Calculated properties

Na3NXe in Pm-3m by HSE06 → calculated minimum direct energy gap 0.68 eV
cubic ScRu<sub>2</sub>In in Fm-3m by LDA → heat of formation -0.26 eV/atom
BaCuP in P63/mmc by r²SCAN → heat of formation -0.89 eV/atom
elpasolite Cs2LiLaCl6 in Fm-3m, window: 100 400 by GGA-PBEsol → wavenumber of the most intense Raman band in the 100–400 cm⁻¹ region 113 cm⁻¹, absolute Raman efficiency of the dominant line in the 100–400 cm⁻¹ window 212.6 10⁻⁹ per cm and steradian, combined scattering efficiency of all Raman peaks from 100 to 400 cm⁻¹ (longitudinal optical phonons omitted) 291.9 10⁻⁹ per cm and steradian, area fraction of the most intense Raman band in the 100–400 cm⁻¹ range among all bands above 50 cm⁻¹ (excluding longitudinal modes) 73 %, frequency of the highest optical mode at q = 0 neglecting LO–TO splitting 275 cm⁻¹
orthorhombic KCu<sub>4</sub>S<sub>3</sub> in Cmcm by GGA-PBE → ρ 4.15 g/cm^3, energy relative to the most stable decomposition products 49 meV atom⁻¹, cohesive energy E<sub>c</sub> 3.41 eV/atom, DOS at E<sub>F</sub> 0.33 per eV per atom [experimental value: KCu4S3 (tetragonal, P4/mmm): density 4.565 g/cm³ (X-ray density)]
trigonal Pd<sub>2</sub>SnTe<sub>6</sub> in P-3m1 by r²SCAN → integrated solar absorptance A<sub>sol</sub> of an optically flat surface 30 %, −Re(ε)/Im(ε) at a wavelength of 532 nm 1.02, optical reflectance for 532 nm light 72 %, daylight transmittance at a film thickness of 10 nm 24 %
orthorhombic Nb<sub>2</sub>O<sub>3</sub>BrCl<sub>3</sub> in Pna2<sub>1</sub>, non-spin-polarized by r²SCAN → heat of formation -2.11 eV/atom
InGaS3 in Cmc21 by r²SCAN → ε<sub>elec</sub> from r2SCAN 5.95
orthorhombic NdTiTaO<sub>6</sub> in Pmc2<sub>1</sub> by HSE06 (remark: 4f levels left out) → calculated energy gap 4.50 eV
cubic LuRh<sub>3</sub> in Pm-3m by r²SCAN → volume 15.7 Å^3/atom
tetragonal RbIr<sub>4</sub>Si<sub>3</sub> in P4/mmm by r²SCAN → minimum over directions of the r2SCAN phonon-limited resistivity ρ at 300 K 8.45 μΩ-cm, resistivity anisotropy ρ<sub>max</sub>/ρ<sub>min</sub> (r2SCAN) 7.57, electrical resistivity due to phonon scattering at 77 K, calculated with Ziman's formula and the r2SCAN functional 1.92 μΩ-cm, phonon-limited temperature coefficient of resistivity α (r2SCAN, 300 K) 0.37 % per K, electron momentum relaxation time at 300 K (Drude model) 25.2 fs, intraband plasma energy at the r2SCAN level 4.04 eV
orthorhombic Ba<sub>2</sub>RhGe in Amm2 by isotropic Eliashberg theory in PBEsol → superconducting critical temperature T<sub>c</sub> from the isotropic Eliashberg equations 2.2 K
cubic K<sub>2</sub>TaSbO<sub>6</sub> in Fm-3m, temperature: 300, grain: 20, mass of: K, mass: 137.3 by Boltzmann equation in PET-MAD, on a structure that the potential relaxed and DFT didn't, with K's mass set to 137.3 → relative coherence contribution to the lattice thermal conductivity at 300 K (BTE, machine-learned potential, mass of one element modified) 3 %, relative contribution of four-phonon processes to the scattering of heat-carrying modes at 300 K, from the Boltzmann transport equation with a machine-learned potential and one element's atomic mass modified 7 %, mean free path Λ<sub>50</sub> at which the normalized cumulative κ<sub>lat</sub> reaches 0.5 (BTE with an ML potential, one element's mass modified, T = 300 K) 37.1 nm, mean phonon thermal conductivity for 20 nm grains at 300 K from the Boltzmann transport equation with a machine-learned interatomic potential and a modified mass for one atomic species 6.72 W/(m K)
monoclinic Pb<sub>2</sub>HfO<sub>4</sub> in P2<sub>1</sub>/c by r²SCAN → magnetization M 0.00 μ_B/atom
orthorhombic strontium bromoiodide in Pbcm by r²SCAN+rVV10 → heat of formation -2.19 eV/atom
tetragonal PdTl<sub>2</sub> in I4/mcm by r²SCAN → smallest principal plasma frequency 4.28 eV, plasma frequency maximized over polarization directions 5.47 eV, √⟨v_F²⟩ 7.36 10⁵ m/s, resistivity–MFP product 15.7 10⁻¹⁶ Ω m², minimum ρλ over the transport axes 14.3 10⁻¹⁶ Ω m², ρ × λ (worst-case axis) 19.5 10⁻¹⁶ Ω m²
Os4GeSi3 in R3 by r²SCAN → static dielectric constant 34.0
rhombohedral zirconium nitride iodide in R-3m by r²SCAN+rVV10 → separation ΔE between the top valence band and the next lower band at the hole band edge 0.00 eV, minimum energy separation to the next conduction band for states near the CBM 1.21 eV, closest approach in energy of the top valence band to the next lower band around the VBM 0.00 eV, magnitude of the exchange splitting of the conduction band edge 0.00 eV, absolute VBM offset between spin channels 0.00 eV, average in-plane electron effective mass 0.57 mₑ
hexagonal Sc<sub>2</sub>MoB<sub>6</sub> in P6/mmm by GGA-PBEsol → ρ 5.06 g/cm^3, DOS at E<sub>F</sub> 0.12 per eV per atom
hexagonal ZrReSi in P-62m by r²SCAN → magnetization M 0.00 μ_B/atom
tetragonal NiPd<sub>4</sub>GaGe<sub>2</sub> in I4/mcm, non-spin-polarized by r²SCAN → volume 14.3 Å^3/atom
triclinic BiPSeS<sub>3</sub> in P-1 by derived from perturbation theory for the dielectric response (r²SCAN) → in-plane optical anisotropy Δn 0.325
trigonal ZrV<sub>2</sub>O<sub>6</sub>Br<sub>2</sub> in P-3 by r²SCAN → heat of formation -2.51 eV/atom
tetragonal CuAlSi<sub>2</sub>P<sub>4</sub> in I-4, temperature: 300 by r²SCAN → four-phonon scattering rate of heat-carrying phonons normalized to their total rate at 300 K (Boltzmann equation, r2SCAN functional) 5 %, thermal-conductivity-weighted median phonon mean free path at 300 K from r2SCAN BTE calculations 441.7 nm